Relaxed structures from a DFT study of these cases:
- H2 adsorbed on amorphous Al2O3 with 7.2 OH per nm², carrying the product of O-H* + Mo(PhEt)2 → O-Mo(PhEt)(PhEt·H)*
- the reaction Mo(PhEt)(PhEt·H)* + H2 → Mo(PhEt·H)(H2)* + PhEt on amorphous Al2O3 with 7.2 OH per nm², carrying the product of O-H* + Mo(PhEt)2 → O-Mo(PhEt)(PhEt·H)*
- the reaction Mo(PhEt)(PhEt·H)* + H2 → MoH(PhEt)* + PhEt·H2 on amorphous Al2O3 with 7.2 OH per nm², carrying the product of O-H* + Mo(PhEt)2 → O-Mo(PhEt)(PhEt·H)*

They can include metastable forms and reference structures, such as a clean host or a free molecule. Learned potentials proposed many of the starting structures, and made any amorphous part.

A slab (Al72C16H50MoO122), relaxed in r2SCAN+rVV10 with the first 104 atoms held:
261
Lattice="14.9465 0 0 -0.4733 14.8365 0 0 0 30" pbc="T T F"
H 10.179 3.767 6
H 2.469 11.185 6
H 1.038 0.044 6.198
H 8.275 7.462 6.198
H 3.041 3.541 6.731
H 10.277 10.959 6.731
O 0.355 0.411 6.761
O 10.582 3.503 6.828
O 7.592 7.829 6.761
O 2.872 10.921 6.828
H 12.92 3.476 7.071
H 5.21 10.894 7.071
O 3.419 3.941 7.52
O 10.655 11.36 7.52
H 5.532 0.909 7.611
H 12.769 8.327 7.611
O 12.959 4.206 7.703
H 6.51 6.627 7.696
O 5.249 11.624 7.703
H 13.746 14.045 7.696
O 0.908 3.279 7.923
O 9.609 5.759 7.856
O 8.144 10.697 7.923
O 1.899 13.177 7.856
O 2.869 1.349 8.008
O 5.553 1.782 8.013
O 10.106 8.767 8.008
O 12.79 9.2 8.013
O 9.796 0.95 8.106
Al 0.861 1.464 8.097
Al 9.611 2.621 8.104
O 7.967 3.343 8.13
Al 11.228 4.802 8.081
O 2.086 8.368 8.106
Al 8.097 8.882 8.097
Al 1.901 10.039 8.104
O 0.257 10.761 8.13
Al 3.518 12.22 8.081
O 6.422 5.827 8.281
O 13.659 13.245 8.281
Al 8.092 5.105 8.485
Al 0.382 12.523 8.485
Al 4.02 2.601 8.626
O 11.853 6.381 8.639
Al 11.257 10.019 8.626
O 4.143 13.8 8.639
O 14.058 1.818 8.656
O 6.348 9.236 8.656
Al 2.06 4.405 8.78
Al 10.14 7.227 8.85
Al 9.296 11.824 8.78
Al 2.43 14.646 8.85
Al 14.329 3.702 8.858
Al 6.62 11.12 8.858
O 3.364 5.818 9.201
O 10.6 13.236 9.201
Al 6.812 2.434 9.336
O 10.482 3.667 9.326
Al 14.048 9.853 9.336
O 2.772 11.086 9.326
Al 10.332 0.011 9.432
O 1.192 0.202 9.424
Al 2.622 7.429 9.432
O 8.428 7.62 9.424
O 5.396 3.583 9.509
O 0.506 5.039 9.528
Al 5.085 5.312 9.5
O 12.633 11.001 9.509
O 7.743 12.458 9.528
Al 12.322 12.73 9.5
O 2.82 3.28 9.972
O 10.057 10.698 9.972
Al 12.64 7.015 10.114
Al 4.93 14.433 10.114
O 6.635 0.832 10.174
Al 13.199 1.684 10.16
O 8.344 5.219 10.245
O 13.872 8.251 10.174
Al 5.489 9.102 10.16
O 0.634 12.638 10.245
O 11.574 0.961 10.329
O 3.864 8.38 10.329
O 13.266 3.426 10.36
O 5.556 10.844 10.36
O 3.74 0.205 10.503
O 10.977 7.623 10.503
O 8.234 2.634 10.619
O 0.524 10.052 10.619
Al 7.493 6.852 10.739
O 1.411 7.275 10.674
Al -0.216 14.27 10.739
O 8.648 14.694 10.674
Al 9.451 3.925 10.782
Al 1.741 11.344 10.782
O 5.783 6.028 10.955
O 13.02 13.446 10.955
O 13.334 5.786 11.122
O 5.624 13.205 11.122
Al 0.322 5.853 11.183
Al 7.559 13.271 11.183
O 14.385 0.993 11.252
O 6.675 8.411 11.252
Al 7.978 1.094 11.604
Al 0.268 8.512 11.604
Al 2.664 3.561 11.639
Al 9.896 10.968 11.641
Al 12.516 4.331 11.696
Al 4.806 11.743 11.697
O 3.016 11.845 11.936
O 10.711 4.453 11.954
Al 2.943 0.416 12.092
Al 11.056 0.902 12.088
Al 10.182 7.823 12.091
Al 3.327 8.342 12.096
O 1.129 4.364 12.208
O 8.622 6.929 12.214
O 8.362 11.788 12.194
O 0.889 14.408 12.197
O 4.017 4.33 12.494
O 11.242 11.74 12.501
O 9.557 1.694 12.567
O 2.832 2.115 12.587
O 0.146 6.913 12.624
O 1.824 9.12 12.593
O 10.056 9.514 12.582
O 7.375 14.339 12.62
O 12.375 2.007 12.686
Al 5.185 5.748 12.686
O 4.652 9.45 12.672
Al 12.428 13.139 12.679
O 6.658 1.709 12.778
O 13.868 9.117 12.767
Al 13.978 1.207 12.905
Al 6.24 8.648 12.897
O 3.728 6.913 13.063
O 10.945 14.311 13.065
O 11.385 7.184 13.18
O 3.685 14.656 13.185
O 6.65 4.765 13.332
O 13.881 12.145 13.346
O 12.713 4.507 13.505
O 6.236 7.058 13.53
O 4.993 11.925 13.51
O 13.452 14.442 13.501
Al 7.823 6.279 13.711
Al 0.111 13.654 13.677
Al 5.456 0.785 13.774
Al 10.85 4.845 13.808
Al 12.678 8.192 13.777
Al 3.114 12.211 13.802
Al 6.655 3.114 13.85
Al 0.702 3.809 13.892
Al 13.923 10.497 13.897
Al 7.923 11.243 13.872
O 14.501 2.474 13.989
Al 3.671 3.392 14.022
O 6.788 9.906 13.967
Al 10.908 10.812 14.03
O 1.515 12.737 14.202
Al 9.485 2.047 14.308
O 9.123 5.154 14.34
Al 0.356 6.87 14.331
Al 7.581 14.282 14.323
Al 1.729 9.484 14.35
O 5.071 2.439 14.52
Al 12.561 2.76 14.455
O 10.806 3.158 14.538
O 12.29 9.843 14.521
Al 4.85 10.186 14.469
O 3.091 10.55 14.569
H 8.7 4.243 14.662
O 8.09 2.933 14.814
O 2.076 3.062 14.815
O 0.126 5.182 14.811
O 9.293 10.52 14.794
O 7.351 12.609 14.8
O 9.493 0.328 14.879
O 3.936 5.054 14.898
Al 3.509 6.964 14.94
O 13.63 7.188 14.915
O 8.552 7.436 14.942
O 1.813 7.726 14.884
O 11.152 12.472 14.921
Al 10.73 14.376 14.923
O 5.926 14.628 14.924
O 1.134 0.029 14.99
O 0.279 10.152 14.96
Al 13.178 5.413 15.082
Al 5.453 12.84 15.083
O 12.31 1.065 15.194
O 4.63 8.492 15.187
O 11.403 5.727 15.338
O 3.704 13.136 15.366
Al 8.779 9.034 15.646
Al 2.057 13.795 15.64
Al 1.5 1.59 15.674
O 13.118 3.767 15.939
H 4 4.984 15.866
Al 9.875 6.487 15.852
O 5.43 11.191 15.939
H 11.094 12.402 15.889
H 5.116 8.315 16.001
H 12.581 0.982 16.117
H 1.003 11.912 16.231
H 13.926 3.375 16.327
O 10.286 8.264 16.342
H 6.233 10.803 16.342
O 2.918 0.659 16.435
H 13.248 12.545 16.558
H 3.796 0.955 16.686
O 3.605 6.626 16.697
O 10.751 14.074 16.697
H 11.027 8.607 16.841
O 7.596 9.564 16.807
O 1.248 12.66 16.805
O 0.35 2.171 16.858
H 12.309 10.367 17.118
H 10.164 14.602 17.238
H 14.352 14.634 17.245
O 9.198 5.832 17.29
H 3.24 7.269 17.305
H 14.383 8.951 17.273
H 1.673 9.752 17.272
H 3.39 11.5 17.348
H 9.288 4.899 17.479
H 0.643 7.7 17.523
H 7.431 9.006 17.569
C 13.434 12.717 17.612
H 0.686 2.544 17.674
H 10.429 11.884 17.917
C -0.219 8.192 17.979
C 14.05 13.932 18.011
H 13.942 7.442 18.089
H 10.021 10.186 18.224
C 1.856 10.289 18.198
C 12.171 10.6 18.181
C 3.112 11.11 18.325
C 10.716 10.99 18.474
C 13.087 11.726 18.545
H 12.433 9.702 18.748
H 3.974 10.516 18.677
Mo 0.446 12.16 18.746
H 2.63 1.379 19.047
H 3.293 13.175 19.194
C 0.131 8.79 19.335
C 1.073 9.964 19.299
C 2.754 12.235 19.255
C 14.426 14.176 19.336
H 10.592 11.215 19.536
H 0.408 0.275 19.628
H 2.771 1.908 19.551
H 14.171 9.078 19.875
C 13.44 11.989 19.902
H 0.609 8.022 19.958
C 14.126 13.167 20.296
C 1.16 10.831 20.436
C 2.008 11.975 20.403
H 13.228 11.227 20.644
H 1.968 12.681 21.224
H 0.561 10.623 21.313
H 14.408 13.307 21.332

A slab (Al72C16H50MoO122), relaxed in r2SCAN+rVV10 with the first 104 atoms held:
261
Lattice="14.9465 0 0 -0.4733 14.8365 0 0 0 30" pbc="T T F"
H 10.179 3.767 6
H 2.469 11.185 6
H 1.038 0.044 6.198
H 8.275 7.462 6.198
H 3.041 3.541 6.731
H 10.277 10.959 6.731
O 0.355 0.411 6.761
O 10.582 3.503 6.828
O 7.592 7.829 6.761
O 2.872 10.921 6.828
H 12.92 3.476 7.071
H 5.21 10.894 7.071
O 3.419 3.941 7.52
O 10.655 11.36 7.52
H 5.532 0.909 7.611
H 12.769 8.327 7.611
O 12.959 4.206 7.703
H 6.51 6.627 7.696
O 5.249 11.624 7.703
H 13.746 14.045 7.696
O 0.908 3.279 7.923
O 9.609 5.759 7.856
O 8.144 10.697 7.923
O 1.899 13.177 7.856
O 2.869 1.349 8.008
O 5.553 1.782 8.013
O 10.106 8.767 8.008
O 12.79 9.2 8.013
O 9.796 0.95 8.106
Al 0.861 1.464 8.097
Al 9.611 2.621 8.104
O 7.967 3.343 8.13
Al 11.228 4.802 8.081
O 2.086 8.368 8.106
Al 8.097 8.882 8.097
Al 1.901 10.039 8.104
O 0.257 10.761 8.13
Al 3.518 12.22 8.081
O 6.422 5.827 8.281
O 13.659 13.245 8.281
Al 8.092 5.105 8.485
Al 0.382 12.523 8.485
Al 4.02 2.601 8.626
O 11.853 6.381 8.639
Al 11.257 10.019 8.626
O 4.143 13.8 8.639
O 14.058 1.818 8.656
O 6.348 9.236 8.656
Al 2.06 4.405 8.78
Al 10.14 7.227 8.85
Al 9.296 11.824 8.78
Al 2.43 14.646 8.85
Al 14.329 3.702 8.858
Al 6.62 11.12 8.858
O 3.364 5.818 9.201
O 10.6 13.236 9.201
Al 6.812 2.434 9.336
O 10.482 3.667 9.326
Al 14.048 9.853 9.336
O 2.772 11.086 9.326
Al 10.332 0.011 9.432
O 1.192 0.202 9.424
Al 2.622 7.429 9.432
O 8.428 7.62 9.424
O 5.396 3.583 9.509
O 0.506 5.039 9.528
Al 5.085 5.312 9.5
O 12.633 11.001 9.509
O 7.743 12.458 9.528
Al 12.322 12.73 9.5
O 2.82 3.28 9.972
O 10.057 10.698 9.972
Al 12.64 7.015 10.114
Al 4.93 14.433 10.114
O 6.635 0.832 10.174
Al 13.199 1.684 10.16
O 8.344 5.219 10.245
O 13.872 8.251 10.174
Al 5.489 9.102 10.16
O 0.634 12.638 10.245
O 11.574 0.961 10.329
O 3.864 8.38 10.329
O 13.266 3.426 10.36
O 5.556 10.844 10.36
O 3.74 0.205 10.503
O 10.977 7.623 10.503
O 8.234 2.634 10.619
O 0.524 10.052 10.619
Al 7.493 6.852 10.739
O 1.411 7.275 10.674
Al -0.216 14.27 10.739
O 8.648 14.694 10.674
Al 9.451 3.925 10.782
Al 1.741 11.344 10.782
O 5.783 6.028 10.955
O 13.02 13.446 10.955
O 13.334 5.786 11.122
O 5.624 13.205 11.122
Al 0.322 5.853 11.183
Al 7.559 13.271 11.183
O 14.385 0.993 11.252
O 6.675 8.411 11.252
Al 7.978 1.094 11.604
Al 0.268 8.512 11.604
Al 2.665 3.561 11.639
Al 9.896 10.968 11.641
Al 12.516 4.331 11.696
Al 4.806 11.743 11.697
O 3.016 11.846 11.936
O 10.711 4.454 11.954
Al 2.943 0.416 12.092
Al 11.056 0.903 12.087
Al 10.182 7.823 12.091
Al 3.327 8.342 12.096
O 1.129 4.363 12.209
O 8.622 6.929 12.214
O 8.362 11.788 12.194
O 0.889 14.408 12.197
O 4.017 4.33 12.496
O 11.242 11.741 12.502
O 9.557 1.694 12.567
O 2.833 2.115 12.587
O 0.146 6.913 12.624
O 1.824 9.121 12.593
O 10.057 9.514 12.582
O 7.376 14.338 12.62
O 12.374 2.009 12.684
Al 5.185 5.748 12.686
O 4.652 9.45 12.672
Al 12.428 13.139 12.678
O 6.658 1.709 12.779
O 13.869 9.117 12.767
Al 13.976 1.207 12.904
Al 6.241 8.648 12.897
O 3.729 6.914 13.063
O 10.945 14.312 13.065
O 11.384 7.184 13.18
O 3.686 14.655 13.185
O 6.649 4.766 13.333
O 13.88 12.145 13.346
O 12.713 4.508 13.505
O 6.236 7.058 13.531
O 4.992 11.926 13.511
O 13.452 14.442 13.5
Al 7.823 6.279 13.711
Al 0.111 13.654 13.677
Al 5.455 0.786 13.776
Al 10.849 4.847 13.807
Al 12.677 8.192 13.776
Al 3.114 12.213 13.802
Al 6.655 3.114 13.85
Al 0.703 3.807 13.893
Al 13.922 10.498 13.897
Al 7.923 11.244 13.871
O 14.5 2.474 13.988
Al 3.669 3.391 14.023
O 6.788 9.906 13.967
Al 10.908 10.813 14.03
O 1.514 12.735 14.202
Al 9.485 2.048 14.308
O 9.123 5.155 14.341
Al 0.356 6.869 14.33
Al 1.729 9.485 14.349
Al 7.581 14.283 14.323
O 5.071 2.439 14.52
Al 12.561 2.762 14.454
O 10.805 3.159 14.537
O 12.29 9.843 14.521
Al 4.85 10.187 14.468
O 3.091 10.551 14.568
H 8.7 4.243 14.662
O 8.09 2.933 14.814
O 2.075 3.056 14.818
O 0.127 5.182 14.811
O 9.293 10.521 14.793
O 7.352 12.609 14.8
O 9.494 0.329 14.879
O 3.929 5.054 14.901
Al 3.507 6.965 14.94
O 13.63 7.188 14.913
O 8.553 7.437 14.943
O 1.812 7.728 14.884
O 11.153 12.473 14.923
Al 10.732 14.378 14.923
O 5.926 14.628 14.924
O 1.131 0.024 14.993
O 0.279 10.154 14.96
Al 13.178 5.414 15.081
Al 5.452 12.841 15.084
O 12.311 1.067 15.191
O 4.629 8.493 15.187
O 11.402 5.729 15.338
O 3.702 13.135 15.369
Al 8.78 9.035 15.646
Al 2.052 13.787 15.646
Al 1.496 1.584 15.678
O 13.117 3.768 15.938
H 3.987 4.983 15.869
Al 9.875 6.489 15.853
O 5.432 11.191 15.938
H 11.095 12.401 15.89
H 5.112 8.317 16.003
H 12.596 0.979 16.11
H 0.992 11.902 16.224
H 13.925 3.376 16.326
O 10.286 8.266 16.343
H 6.234 10.804 16.341
O 2.905 0.65 16.448
H 13.261 12.628 16.602
H 3.773 0.942 16.734
O 3.601 6.629 16.699
O 10.758 14.079 16.697
H 11.029 8.612 16.838
O 7.597 9.566 16.807
O 1.244 12.644 16.804
O 0.341 2.17 16.855
H 12.298 10.437 17.087
H 1.587 9.695 17.224
H 10.181 14.617 17.24
O 9.199 5.833 17.291
H 3.232 7.273 17.303
H 14.321 8.914 17.26
H 3.357 11.397 17.273
H 14.411 14.669 17.356
H 9.289 4.9 17.479
H 0.561 7.644 17.506
H 7.433 9.008 17.57
H 0.668 2.528 17.681
C 13.457 12.757 17.661
H 10.447 11.959 17.95
C 14.657 8.152 17.966
H 13.859 7.416 18.085
C 1.812 10.217 18.149
C 14.105 13.942 18.098
H 10.011 10.256 18.18
C 12.166 10.636 18.157
C 3.094 10.999 18.251
C 10.717 11.036 18.468
H 3.948 10.376 18.57
C 13.101 11.736 18.556
H 12.418 9.716 18.693
Mo 0.467 12.117 18.751
H 3.362 13.044 19.14
C 2.796 12.121 19.205
H 2.961 0.683 19.301
C 0.084 8.748 19.317
C 1.051 9.9 19.269
C -0.452 14.129 19.429
H 10.596 11.214 19.539
H 0.497 0.206 19.754
H 3.305 1.146 19.771
H 0.551 7.972 19.939
H 14.133 9.054 19.864
C 13.473 11.939 19.919
C 1.19 10.752 20.41
C 2.069 11.873 20.367
C 14.18 13.09 20.351
H 13.256 11.152 20.633
H 2.068 12.573 21.194
H 0.607 10.553 21.3
H 14.479 13.182 21.388

A slab (Al72C16H48MoO122), relaxed in r2SCAN+rVV10 with the first 104 atoms held:
259
Lattice="14.9465 0 0 -0.4733 14.8365 0 0 0 30" pbc="T T F"
H 10.179 3.767 6
H 2.469 11.185 6
H 1.038 0.044 6.198
H 8.275 7.462 6.198
H 3.041 3.541 6.731
H 10.277 10.959 6.731
O 0.355 0.411 6.761
O 10.582 3.503 6.828
O 7.592 7.829 6.761
O 2.872 10.921 6.828
H 12.92 3.476 7.071
H 5.21 10.894 7.071
O 3.419 3.941 7.52
O 10.655 11.36 7.52
H 5.532 0.909 7.611
H 12.769 8.327 7.611
O 12.959 4.206 7.703
H 6.51 6.627 7.696
O 5.249 11.624 7.703
H 13.746 14.045 7.696
O 0.908 3.279 7.923
O 9.609 5.759 7.856
O 8.144 10.697 7.923
O 1.899 13.177 7.856
O 2.869 1.349 8.008
O 5.553 1.782 8.013
O 10.106 8.767 8.008
O 12.79 9.2 8.013
O 9.796 0.95 8.106
Al 0.861 1.464 8.097
Al 9.611 2.621 8.104
O 7.967 3.343 8.13
Al 11.228 4.802 8.081
O 2.086 8.368 8.106
Al 8.097 8.882 8.097
Al 1.901 10.039 8.104
O 0.257 10.761 8.13
Al 3.518 12.22 8.081
O 6.422 5.827 8.281
O 13.659 13.245 8.281
Al 8.092 5.105 8.485
Al 0.382 12.523 8.485
Al 4.02 2.601 8.626
O 11.853 6.381 8.639
Al 11.257 10.019 8.626
O 4.143 13.8 8.639
O 14.058 1.818 8.656
O 6.348 9.236 8.656
Al 2.06 4.405 8.78
Al 10.14 7.227 8.85
Al 9.296 11.824 8.78
Al 2.43 14.646 8.85
Al 14.329 3.702 8.858
Al 6.62 11.12 8.858
O 3.364 5.818 9.201
O 10.6 13.236 9.201
Al 6.812 2.434 9.336
O 10.482 3.667 9.326
Al 14.048 9.853 9.336
O 2.772 11.086 9.326
Al 10.332 0.011 9.432
O 1.192 0.202 9.424
Al 2.622 7.429 9.432
O 8.428 7.62 9.424
O 5.396 3.583 9.509
O 0.506 5.039 9.528
Al 5.085 5.312 9.5
O 12.633 11.001 9.509
O 7.743 12.458 9.528
Al 12.322 12.73 9.5
O 2.82 3.28 9.972
O 10.057 10.698 9.972
Al 12.64 7.015 10.114
Al 4.93 14.433 10.114
O 6.635 0.832 10.174
Al 13.199 1.684 10.16
O 8.344 5.219 10.245
O 13.872 8.251 10.174
Al 5.489 9.102 10.16
O 0.634 12.638 10.245
O 11.574 0.961 10.329
O 3.864 8.38 10.329
O 13.266 3.426 10.36
O 5.556 10.844 10.36
O 3.74 0.205 10.503
O 10.977 7.623 10.503
O 8.234 2.634 10.619
O 0.524 10.052 10.619
Al 7.493 6.852 10.739
O 1.411 7.275 10.674
Al -0.216 14.27 10.739
O 8.648 14.694 10.674
Al 9.451 3.925 10.782
Al 1.741 11.344 10.782
O 5.783 6.028 10.955
O 13.02 13.446 10.955
O 13.334 5.786 11.122
O 5.624 13.205 11.122
Al 0.322 5.853 11.183
Al 7.559 13.271 11.183
O 14.385 0.993 11.252
O 6.675 8.411 11.252
Al 7.978 1.094 11.604
Al 0.268 8.512 11.604
Al 2.664 3.561 11.639
Al 9.896 10.968 11.641
Al 12.515 4.331 11.696
Al 4.806 11.743 11.697
O 3.016 11.845 11.936
O 10.711 4.454 11.954
Al 2.943 0.416 12.092
Al 11.056 0.902 12.087
Al 10.182 7.823 12.091
Al 3.327 8.341 12.096
O 1.129 4.363 12.208
O 8.623 6.93 12.214
O 8.362 11.788 12.194
O 0.889 14.408 12.197
O 4.018 4.33 12.494
O 11.242 11.74 12.501
O 9.557 1.693 12.567
O 2.833 2.115 12.587
O 0.146 6.913 12.624
O 1.824 9.12 12.593
O 10.057 9.514 12.582
O 7.376 14.338 12.62
O 12.374 2.008 12.685
Al 5.185 5.748 12.686
O 4.652 9.45 12.673
Al 12.429 13.139 12.679
O 6.658 1.709 12.778
O 13.869 9.117 12.767
Al 13.977 1.207 12.904
Al 6.241 8.648 12.897
O 3.728 6.913 13.063
O 10.945 14.311 13.065
O 11.385 7.184 13.18
O 3.686 14.656 13.185
O 6.65 4.765 13.332
O 13.881 12.146 13.347
O 12.712 4.508 13.505
O 6.236 7.058 13.53
O 4.993 11.925 13.51
O 13.453 14.442 13.501
Al 7.823 6.279 13.711
Al 0.112 13.655 13.678
Al 5.456 0.785 13.775
Al 6.655 3.114 13.85
Al 10.849 4.845 13.808
Al 12.678 8.192 13.777
Al 3.115 12.213 13.802
Al 0.703 3.808 13.892
Al 13.923 10.498 13.897
Al 7.923 11.243 13.872
O 14.5 2.475 13.987
Al 3.67 3.391 14.022
O 6.788 9.906 13.967
Al 10.908 10.812 14.03
O 1.516 12.738 14.202
Al 9.485 2.047 14.308
O 9.123 5.155 14.341
Al 0.356 6.869 14.33
Al 1.729 9.484 14.35
Al 7.581 14.282 14.323
O 5.072 2.439 14.52
Al 12.561 2.761 14.454
O 10.805 3.158 14.537
O 12.291 9.844 14.521
Al 4.85 10.186 14.469
O 3.09 10.551 14.568
H 8.699 4.242 14.662
O 8.09 2.933 14.814
O 2.076 3.059 14.817
O 0.126 5.182 14.811
O 9.293 10.52 14.794
O 7.352 12.608 14.8
O 9.493 0.328 14.879
O 3.935 5.054 14.899
Al 3.508 6.964 14.939
O 13.63 7.188 14.914
O 8.553 7.436 14.942
O 1.812 7.727 14.884
O 11.152 12.472 14.921
Al 10.731 14.376 14.923
O 5.927 14.628 14.924
O 1.132 0.027 14.995
O 0.28 10.153 14.96
Al 13.178 5.413 15.081
Al 5.453 12.84 15.083
O 12.31 1.066 15.193
O 4.629 8.492 15.188
O 11.402 5.728 15.338
O 3.705 13.135 15.367
Al 8.779 9.034 15.646
Al 2.057 13.792 15.644
Al 1.501 1.587 15.677
O 13.117 3.767 15.938
H 3.997 4.983 15.867
Al 9.874 6.487 15.852
O 5.431 11.19 15.939
H 11.093 12.402 15.89
H 5.108 8.318 16.005
H 12.582 0.982 16.116
H 1.005 11.904 16.226
H 13.925 3.373 16.323
O 10.286 8.264 16.343
H 6.234 10.802 16.341
O 2.914 0.656 16.441
H 13.25 12.555 16.568
H 3.789 0.948 16.706
O 3.602 6.627 16.698
O 10.753 14.076 16.697
O 7.597 9.565 16.808
O 1.252 12.648 16.804
O 0.348 2.174 16.856
H 11.021 8.606 16.852
H 12.3 10.382 17.118
H 10.167 14.605 17.238
O 9.199 5.832 17.291
H 3.23 7.268 17.303
H 14.355 8.934 17.265
H 1.645 9.723 17.253
H 3.381 11.455 17.325
H 14.378 14.628 17.26
H 9.287 4.899 17.478
H 0.61 7.676 17.508
H 7.431 9.006 17.569
C 13.443 12.719 17.622
H 0.681 2.576 17.659
H 10.433 11.906 17.934
C -0.249 8.172 17.968
C 14.073 13.926 18.024
H 13.909 7.426 18.08
H 10.015 10.207 18.222
C 1.84 10.255 18.18
C 12.166 10.608 18.183
C 3.106 11.061 18.302
C 10.714 11.004 18.482
H 3.964 10.456 18.644
C 13.092 11.726 18.551
H 12.425 9.705 18.743
Mo 0.453 12.136 18.744
C 2.767 12.185 19.241
H 3.314 13.12 19.179
C 0.111 8.766 19.324
C 1.062 9.932 19.286
C 14.46 14.158 19.348
H 10.592 11.217 19.546
H 0.458 0.25 19.641
H 0.585 7.993 19.944
H 14.154 9.059 19.868
C 13.452 11.979 19.908
C 14.153 13.148 20.304
C 1.164 10.793 20.425
C 2.024 11.928 20.391
H 13.236 11.215 20.647
H 1.996 12.632 21.215
H 0.568 10.589 21.305
H 14.442 13.278 21.339
